Relaxed structures from a DFT study of Si at the Σ3 (111)[1-10] symmetric tilt grain boundary in bcc Ta

They can include metastable forms and reference structures, such as a clean host or a free molecule. Learned potentials proposed many of the starting structures, and made any amorphous part.

A periodic cell (SiTa117), relaxed in r2SCAN with the first 15 atoms held:
118
Lattice="9.3474 0 0 4.6737 8.0951 0 0 0 28.5503" pbc="T T T"
Ta 2.171 1.253 0
Ta 7.177 1.253 0
Ta 4.674 2.698 0
Ta 9.347 3.693 0
Ta 4.674 5.588 0
Ta 7.872 6.249 0
Ta 10.823 6.249 0
Ta 0 0 1.422
Ta 4.674 0.102 1.476
Ta 2.425 3.997 1.476
Ta 6.923 3.997 1.476
Ta 0 0 27.129
Ta 4.674 0.102 27.075
Ta 2.425 3.997 27.075
Ta 6.923 3.997 27.075
Ta 9.348 2.571 2.466
Ta 6.9 6.808 2.467
Ta 11.794 6.807 2.469
Ta 4.674 2.695 2.602
Ta 9.346 5.396 2.675
Ta 2.369 1.366 3.333
Ta 6.978 1.369 3.335
Ta 4.675 5.356 3.336
Ta 0 -0.001 4.292
Ta 7.05 4.069 4.322
Ta 11.649 4.065 4.312
Ta 9.347 8.054 4.313
Ta 9.352 2.669 5.267
Ta 6.988 6.762 5.268
Ta 11.703 6.755 5.263
Ta 4.672 2.696 5.361
Ta 9.347 5.395 6.1
Ta 2.334 1.345 6.223
Ta 7.009 1.348 6.213
Ta 4.672 5.393 6.212
Ta 0.002 0 7.172
Ta 4.659 0.004 7.168
Ta 2.334 4.032 7.168
Ta 7.012 4.048 7.174
Ta 9.358 2.69 8.137
Ta 11.672 6.738 8.097
Ta 7.008 6.757 8.136
Ta 4.655 2.686 8.244
Ta 7.02 1.329 9.049
Ta 4.66 5.412 9.049
Ta 9.348 5.395 8.976
Ta 2.3 1.326 9.124
Ta 4.646 0.032 10.029
Ta 2.351 4.005 10.03
Ta 6.978 4.027 9.998
Ta 14.008 8.087 10.05
Ta 9.375 2.691 11.034
Ta 11.631 6.714 10.969
Ta 7.018 6.772 11.035
Ta 4.634 2.675 11.593
Ta 9.346 5.396 11.698
Ta 7.069 1.299 11.793
Ta 4.658 5.471 11.794
Ta 2.184 1.26 12.126
Ta 7.101 4.097 12.793
Ta 11.607 4.041 12.853
Ta 9.305 8.029 12.854
Ta 13.902 8.025 12.882
Ta 6.287 1.836 14.276
Si 3.677 2.122 14.275
Ta 9.264 2.489 14.275
Ta 4.735 4.524 14.275
Ta 9.334 5.386 14.276
Ta 6.79 6.772 14.275
Ta 11.738 6.774 14.274
Ta 11.607 4.042 15.697
Ta 9.306 8.029 15.697
Ta 13.902 8.025 15.669
Ta 7.101 4.097 15.758
Ta 2.184 1.26 16.425
Ta 7.069 1.299 16.759
Ta 4.659 5.471 16.757
Ta 9.345 5.396 16.853
Ta 4.633 2.674 16.958
Ta 9.375 2.691 17.517
Ta 7.018 6.771 17.516
Ta 11.631 6.714 17.582
Ta 4.646 0.032 18.521
Ta 2.352 4.005 18.521
Ta 14.008 8.086 18.5
Ta 6.98 4.028 18.553
Ta 2.299 1.326 19.427
Ta 7.019 1.329 19.502
Ta 4.66 5.411 19.502
Ta 9.348 5.395 19.575
Ta 4.654 2.686 20.307
Ta 9.357 2.69 20.414
Ta 7.008 6.757 20.415
Ta 11.671 6.738 20.454
Ta 0.002 -0.001 21.379
Ta 4.659 0.003 21.383
Ta 2.333 4.032 21.383
Ta 7.011 4.047 21.377
Ta 2.333 1.345 22.327
Ta 7.009 1.347 22.338
Ta 4.672 5.393 22.339
Ta 9.347 5.395 22.451
Ta 4.671 2.696 23.19
Ta 9.351 2.669 23.283
Ta 6.988 6.761 23.282
Ta 11.703 6.755 23.288
Ta 7.047 4.067 24.229
Ta 11.648 4.065 24.239
Ta 9.346 8.054 24.238
Ta 4.674 8.094 24.259
Ta 2.369 1.366 25.217
Ta 6.977 1.369 25.216
Ta 4.674 5.356 25.216
Ta 4.673 2.695 25.948
Ta 9.347 5.396 25.874
Ta 9.347 2.571 26.084
Ta 6.9 6.807 26.082
Ta 11.795 6.807 26.082

A slab (SiTa117, net moment 0.3 μB), relaxed in r2SCAN with the first 15 atoms held:
118
Lattice="9.3474 0 0 4.6737 8.0951 0 0 0 40.89" pbc="T T F"
Ta 4.674 0.081 19.424
Ta 2.422 3.983 19.418
Ta 6.926 3.983 19.418
Ta 4.675 8.084 19.473
Ta 2.164 1.237 20.904
Ta 7.184 1.237 20.904
Ta 4.674 2.682 20.896
Ta 9.348 3.675 20.901
Ta 4.674 5.579 20.894
Ta 7.875 6.229 20.901
Ta 10.821 6.229 20.901
Ta 4.675 8.074 22.334
Ta 4.674 0.076 22.375
Ta 2.42 3.981 22.373
Ta 6.929 3.981 22.373
Ta 4.674 5.307 6.483
Ta 9.348 5.306 6.49
Ta 7.009 6.76 7.216
Ta 11.687 6.761 7.216
Ta 4.674 2.616 7.271
Ta 9.348 2.62 7.261
Ta 7.01 4.099 8.018
Ta 11.686 4.1 8.018
Ta 9.348 7.944 8.065
Ta 4.674 7.951 8.066
Ta 2.339 1.347 8.827
Ta 7.01 1.347 8.827
Ta 4.674 5.33 9.091
Ta 9.348 5.332 9.1
Ta 4.674 2.65 9.928
Ta 9.348 2.653 9.92
Ta 7.012 6.735 9.987
Ta 11.684 6.736 9.987
Ta 2.334 4 10.902
Ta 7.015 4 10.902
Ta 4.674 8.085 10.88
Ta 9.348 8.076 10.905
Ta 2.33 1.311 11.829
Ta 7.018 1.311 11.829
Ta 4.674 5.392 11.872
Ta 9.348 5.386 11.89
Ta 4.674 2.673 12.768
Ta 9.348 2.685 12.774
Ta 7.021 6.729 12.823
Ta 11.675 6.729 12.823
Ta 4.674 8.081 13.708
Ta 2.33 4.031 13.752
Ta 7.019 4.031 13.752
Ta 9.348 8.07 13.76
Ta 2.327 1.33 14.699
Ta 7.021 1.33 14.699
Ta 4.674 5.386 14.714
Ta 9.348 5.376 14.825
Ta 4.674 2.676 15.589
Ta 9.348 2.66 15.664
Ta 6.998 6.742 15.667
Ta 11.698 6.742 15.667
Ta 7.049 4.051 16.594
Ta 11.646 4.051 16.594
Ta 9.348 8.034 16.609
Ta 4.674 8.079 16.599
Ta 2.366 1.349 17.575
Ta 6.983 1.349 17.575
Ta 4.674 5.347 17.576
Ta 9.348 5.382 18.201
Ta 4.674 2.681 18.309
Ta 9.348 2.558 18.444
Ta 6.9 6.794 18.448
Ta 11.796 6.794 18.449
Ta 9.348 2.549 23.364
Ta 6.899 6.788 23.366
Ta 11.797 6.789 23.365
Ta 4.675 2.676 23.479
Ta 9.348 5.376 23.58
Ta 2.371 1.347 24.221
Ta 6.978 1.347 24.221
Ta 4.674 5.335 24.222
Ta 7.052 4.05 25.191
Ta 11.644 4.05 25.191
Ta 9.348 8.026 25.191
Ta 4.674 8.073 25.185
Ta 4.674 2.677 26.203
Ta 9.348 2.671 26.154
Ta 7.006 6.728 26.154
Ta 11.69 6.728 26.154
Ta 9.348 5.374 27.046
Ta 2.337 1.327 27.096
Ta 7.011 1.327 27.096
Ta 4.674 5.375 27.096
Ta 2.327 4.032 28.047
Ta 7.022 4.032 28.047
Ta 4.674 8.074 28.038
Ta 9.348 8.061 28.047
Ta 4.674 2.677 28.997
Ta 9.348 2.684 29.011
Ta 7.016 6.722 29.014
Ta 11.68 6.722 29.014
Ta 9.348 5.375 29.932
Ta 2.329 1.323 29.956
Ta 7.019 1.323 29.956
Ta 4.674 5.385 29.957
Ta 4.674 8.072 30.745
Ta 7.025 4.032 30.889
Ta 11.671 4.032 30.889
Ta 9.348 8.057 30.886
Ta 4.674 2.675 31.769
Ta 9.348 2.62 31.961
Ta 6.965 6.747 31.959
Ta 11.731 6.747 31.959
Ta 9.348 5.371 32.702
Ta 2.372 1.345 32.845
Ta 6.977 1.345 32.845
Ta 4.674 5.335 32.846
Si 4.674 8.073 33.289
Ta 4.675 0.025 33.549
Ta 2.386 3.996 33.551
Ta 6.962 3.997 33.551
Ta 4.674 2.671 34.42

A slab (SiTa117, net moment 1.6 μB), relaxed in r2SCAN with the first 15 atoms held:
118
Lattice="9.3474 0 0 4.6737 8.0951 0 0 0 40.89" pbc="T T F"
Ta 4.674 0.081 19.424
Ta 2.422 3.983 19.418
Ta 6.926 3.983 19.418
Ta 4.675 8.084 19.473
Ta 2.164 1.237 20.904
Ta 7.184 1.237 20.904
Ta 4.674 2.682 20.896
Ta 9.348 3.675 20.901
Ta 4.674 5.579 20.894
Ta 7.875 6.229 20.901
Ta 10.821 6.229 20.901
Ta 4.675 8.074 22.334
Ta 4.674 0.076 22.375
Ta 2.42 3.981 22.373
Ta 6.929 3.981 22.373
Ta 4.674 5.241 6.462
Ta 9.348 5.336 6.537
Ta 6.973 6.713 7.206
Ta 11.723 6.714 7.207
Ta 4.674 2.582 7.266
Si 9.348 2.756 7.491
Ta 7.014 4.077 8.002
Ta 11.681 4.077 8.002
Ta 4.674 7.987 7.985
Ta 9.348 7.939 8.057
Ta 2.303 1.347 8.842
Ta 7.046 1.347 8.842
Ta 4.674 5.338 9.079
Ta 9.348 5.334 9.118
Ta 4.674 2.632 9.919
Ta 7.001 6.738 9.958
Ta 11.695 6.738 9.958
Ta 9.348 2.651 10.077
Ta 4.674 8.077 10.837
Ta 2.346 4.003 10.904
Ta 7.003 4.003 10.904
Ta 9.348 8.068 10.9
Ta 2.32 1.316 11.827
Ta 7.029 1.316 11.827
Ta 4.674 5.395 11.863
Ta 9.348 5.367 11.89
Ta 4.674 2.668 12.756
Ta 9.348 2.686 12.842
Ta 7.021 6.73 12.805
Ta 11.675 6.73 12.805
Ta 4.674 8.072 13.704
Ta 9.348 8.071 13.74
Ta 2.336 4.036 13.758
Ta 7.012 4.036 13.758
Ta 2.333 1.324 14.697
Ta 7.015 1.324 14.697
Ta 4.674 5.389 14.711
Ta 9.348 5.386 14.833
Ta 4.674 2.677 15.585
Ta 9.348 2.661 15.668
Ta 6.994 6.74 15.666
Ta 11.702 6.74 15.666
Ta 7.047 4.05 16.598
Ta 11.649 4.05 16.598
Ta 9.348 8.034 16.598
Ta 4.674 8.076 16.603
Ta 2.367 1.347 17.576
Ta 6.981 1.347 17.577
Ta 4.674 5.345 17.579
Ta 9.348 5.383 18.205
Ta 4.674 2.678 18.309
Ta 9.348 2.557 18.446
Ta 6.901 6.793 18.45
Ta 11.795 6.793 18.45
Ta 9.348 2.546 23.362
Ta 6.897 6.79 23.364
Ta 11.799 6.79 23.364
Ta 4.675 2.675 23.484
Ta 9.348 5.376 23.583
Ta 2.366 1.344 24.229
Ta 6.983 1.344 24.228
Ta 4.674 5.34 24.226
Ta 7.055 4.051 25.186
Ta 11.641 4.051 25.186
Ta 9.348 8.024 25.186
Ta 4.674 8.073 25.204
Ta 4.674 2.676 26.198
Ta 9.348 2.663 26.155
Ta 7 6.731 26.156
Ta 11.697 6.731 26.156
Ta 9.348 5.374 27.008
Ta 2.329 1.322 27.102
Ta 7.02 1.322 27.102
Ta 4.674 5.383 27.1
Ta 7.025 4.034 28.024
Ta 11.671 4.034 28.024
Ta 9.348 8.055 28.025
Ta 4.674 8.073 28.125
Ta 4.675 2.675 28.974
Ta 9.348 2.699 29.024
Ta 7.03 6.712 29.026
Ta 11.666 6.713 29.026
Ta 2.324 1.315 29.934
Ta 7.025 1.316 29.934
Ta 4.674 5.387 29.935
Ta 9.348 5.372 29.948
Ta 2.327 4.025 30.854
Ta 7.021 4.025 30.854
Ta 4.674 8.067 30.926
Ta 9.349 8.056 30.854
Ta 4.674 2.671 31.744
Ta 9.348 2.641 31.99
Ta 6.988 6.729 31.99
Ta 11.708 6.729 31.99
Ta 2.415 1.364 32.775
Ta 6.935 1.365 32.775
Ta 4.673 5.28 32.776
Ta 9.348 5.367 32.75
Ta 2.339 4.017 33.546
Ta 7.008 4.02 33.546
Ta 4.674 8.066 33.491
Ta 9.35 8.067 33.546
Ta 4.675 2.668 34.381

A slab (SiTa117, net moment 2.1 μB), relaxed in r2SCAN with the first 15 atoms held:
118
Lattice="9.3474 0 0 4.6737 8.0951 0 0 0 40.89" pbc="T T F"
Ta 4.674 0.081 19.424
Ta 2.422 3.983 19.418
Ta 6.926 3.983 19.418
Ta 4.675 8.084 19.473
Ta 2.164 1.237 20.904
Ta 7.184 1.237 20.904
Ta 4.674 2.682 20.896
Ta 9.348 3.675 20.901
Ta 4.674 5.579 20.894
Ta 7.875 6.229 20.901
Ta 10.821 6.229 20.901
Ta 4.675 8.074 22.334
Ta 4.674 0.076 22.375
Ta 2.42 3.981 22.373
Ta 6.929 3.981 22.373
Ta 9.348 5.376 6.468
Si 4.675 5.353 6.629
Ta 7.007 6.741 7.174
Ta 11.689 6.74 7.174
Ta 4.674 2.623 7.265
Ta 9.348 2.648 7.301
Ta 6.988 4.117 8.027
Ta 11.707 4.117 8.028
Ta 4.674 7.939 8.062
Ta 9.348 7.973 8.055
Ta 2.343 1.348 8.778
Ta 7.005 1.348 8.778
Ta 9.348 5.34 9.071
Ta 4.674 5.332 9.183
Ta 4.674 2.639 9.923
Ta 9.348 2.657 9.94
Ta 7.014 6.742 9.975
Ta 11.682 6.742 9.975
Ta 2.339 4.009 10.914
Ta 7.01 4.009 10.913
Ta 4.674 8.079 10.876
Ta 9.348 8.069 10.896
Ta 2.331 1.31 11.812
Ta 7.017 1.31 11.812
Ta 4.674 5.393 11.924
Ta 9.348 5.39 11.88
Ta 4.674 2.665 12.774
Ta 9.348 2.687 12.759
Ta 7.026 6.732 12.83
Ta 11.67 6.732 12.83
Ta 7.025 4.028 13.75
Ta 11.671 4.028 13.75
Ta 4.674 8.093 13.703
Ta 9.348 8.072 13.752
Ta 2.329 1.332 14.695
Ta 7.019 1.332 14.695
Ta 4.674 5.391 14.716
Ta 9.348 5.381 14.821
Ta 4.674 2.677 15.591
Ta 9.348 2.663 15.658
Ta 6.999 6.746 15.67
Ta 11.697 6.746 15.67
Ta 7.053 4.053 16.595
Ta 11.643 4.053 16.595
Ta 9.348 8.034 16.609
Ta 4.674 8.085 16.601
Ta 2.365 1.351 17.574
Ta 6.983 1.351 17.574
Ta 4.674 5.347 17.572
Ta 9.348 5.38 18.205
Ta 4.674 2.682 18.309
Ta 9.348 2.557 18.446
Ta 6.901 6.794 18.447
Ta 11.796 6.794 18.447
Ta 9.348 2.546 23.363
Ta 6.898 6.79 23.364
Ta 11.799 6.79 23.364
Ta 4.675 2.676 23.483
Ta 9.348 5.375 23.582
Ta 2.366 1.344 24.229
Ta 6.983 1.345 24.229
Ta 4.674 5.341 24.227
Ta 7.056 4.052 25.186
Ta 11.641 4.052 25.186
Ta 9.348 8.024 25.186
Ta 4.674 8.073 25.205
Ta 4.674 2.677 26.197
Ta 9.348 2.663 26.156
Ta 7 6.731 26.156
Ta 11.697 6.732 26.156
Ta 9.348 5.374 27.01
Ta 2.329 1.322 27.103
Ta 7.02 1.322 27.103
Ta 4.674 5.383 27.101
Ta 7.025 4.035 28.025
Ta 11.671 4.034 28.025
Ta 9.348 8.056 28.026
Ta 4.674 8.073 28.125
Ta 4.674 2.676 28.975
Ta 9.348 2.699 29.025
Ta 7.03 6.713 29.026
Ta 11.666 6.713 29.026
Ta 2.324 1.316 29.935
Ta 7.025 1.316 29.935
Ta 4.674 5.387 29.935
Ta 9.348 5.372 29.948
Ta 2.327 4.025 30.855
Ta 7.021 4.026 30.855
Ta 4.674 8.068 30.926
Ta 9.349 8.056 30.855
Ta 4.674 2.671 31.745
Ta 9.348 2.641 31.991
Ta 6.988 6.729 31.991
Ta 11.708 6.73 31.991
Ta 2.415 1.364 32.776
Ta 6.935 1.366 32.776
Ta 4.673 5.28 32.776
Ta 9.348 5.368 32.751
Ta 2.339 4.017 33.547
Ta 7.008 4.02 33.547
Ta 4.674 8.066 33.492
Ta 9.35 8.067 33.547
Ta 4.675 2.668 34.382

A slab (SiTa117), relaxed in r2SCAN with the first 15 atoms held:
118
Lattice="9.3474 0 0 4.6737 8.0951 0 0 0 40.89" pbc="T T F"
Ta 4.674 0.081 19.424
Ta 2.422 3.983 19.418
Ta 6.926 3.983 19.418
Ta 4.675 8.084 19.473
Ta 2.164 1.237 20.904
Ta 7.184 1.237 20.904
Ta 4.674 2.682 20.896
Ta 9.348 3.675 20.901
Ta 4.674 5.579 20.894
Ta 7.875 6.229 20.901
Ta 10.821 6.229 20.901
Ta 4.675 8.074 22.334
Ta 4.674 0.076 22.375
Ta 2.42 3.981 22.373
Ta 6.929 3.981 22.373
Ta 4.674 5.307 6.483
Ta 9.348 5.307 6.49
Ta 7.009 6.76 7.216
Ta 11.687 6.761 7.215
Ta 4.674 2.616 7.27
Ta 9.348 2.62 7.261
Ta 7.01 4.1 8.018
Ta 11.686 4.1 8.018
Ta 9.348 7.944 8.065
Ta 4.674 7.951 8.065
Ta 2.339 1.347 8.827
Ta 7.009 1.347 8.827
Ta 4.674 5.33 9.091
Ta 9.348 5.332 9.099
Ta 4.674 2.65 9.928
Ta 9.348 2.653 9.92
Ta 7.012 6.736 9.987
Ta 11.684 6.736 9.986
Ta 2.334 4 10.902
Ta 7.015 4 10.902
Ta 4.674 8.086 10.88
Ta 9.348 8.076 10.905
Ta 2.33 1.312 11.829
Ta 7.018 1.312 11.829
Ta 4.674 5.392 11.871
Ta 9.348 5.386 11.889
Ta 4.674 2.673 12.767
Ta 9.348 2.685 12.774
Ta 7.021 6.729 12.823
Ta 11.675 6.729 12.823
Ta 4.674 8.081 13.707
Ta 2.33 4.032 13.752
Ta 7.019 4.032 13.751
Ta 9.348 8.07 13.76
Ta 2.327 1.33 14.699
Ta 7.021 1.33 14.699
Ta 4.674 5.386 14.714
Ta 9.348 5.376 14.824
Ta 4.674 2.676 15.589
Ta 9.348 2.66 15.664
Ta 6.998 6.742 15.667
Ta 11.698 6.742 15.667
Ta 7.049 4.051 16.594
Ta 11.646 4.051 16.594
Ta 9.348 8.034 16.608
Ta 4.674 8.079 16.599
Ta 2.366 1.349 17.575
Ta 6.982 1.349 17.575
Ta 4.674 5.347 17.575
Ta 9.348 5.382 18.202
Ta 4.674 2.682 18.31
Ta 9.348 2.558 18.445
Ta 6.9 6.794 18.449
Ta 11.796 6.794 18.449
Ta 9.348 2.55 23.362
Ta 6.9 6.788 23.362
Ta 11.796 6.788 23.362
Ta 4.675 2.675 23.488
Ta 9.348 5.375 23.587
Ta 2.366 1.344 24.227
Ta 6.983 1.344 24.226
Ta 4.674 5.34 24.225
Ta 7.047 4.046 25.194
Ta 11.649 4.046 25.194
Ta 9.348 8.033 25.195
Ta 4.674 8.073 25.199
Ta 9.348 2.651 26.15
Ta 6.989 6.736 26.148
Ta 11.707 6.736 26.148
Ta 4.674 2.675 26.217
Ta 9.348 5.375 26.948
Ta 2.333 1.323 27.111
Ta 7.016 1.323 27.111
Ta 4.674 5.378 27.109
Ta 7.025 4.033 28.042
Ta 11.671 4.033 28.041
Ta 9.348 8.056 28.043
Ta 4.674 8.073 28.113
Ta 4.674 2.675 28.983
Ta 9.348 2.681 29.018
Ta 7.014 6.721 29.017
Ta 11.682 6.722 29.017
Ta 9.348 5.373 29.791
Ta 2.321 1.316 29.957
Ta 7.028 1.317 29.957
Ta 4.674 5.392 29.957
Ta 7.043 4.042 30.866
Ta 11.653 4.042 30.866
Ta 9.348 8.036 30.865
Ta 4.674 8.071 30.91
Ta 4.674 2.675 31.787
Ta 9.348 2.643 31.994
Ta 6.985 6.736 31.994
Ta 11.711 6.736 31.994
Si 9.348 5.372 32.499
Ta 2.414 1.37 32.807
Ta 6.934 1.37 32.807
Ta 4.674 5.285 32.809
Ta 7.052 4.046 33.498
Ta 11.644 4.046 33.498
Ta 9.348 8.025 33.495
Ta 4.674 8.069 33.489
Ta 4.674 2.676 34.4
